Computed values

a mean-field microkinetic model on rev-vdW-DF2 (worse than guessing on published processes) predicts that thermal ALD of Mo on Mo(111) using MoOCl4 and N2H4 (doses: 10 Pa for 2 s then 100 Pa for 10 s, with 5 s purges) (remark: this model missed its lab check; saturation is unsure, as dense layers rebuild the surface; no growth of Mo, with solid MoN favoured; that may be false, as this functional puts deposition too far uphill) has a net Mo growth per cycle (100 °C) of 0.00 atoms/nm².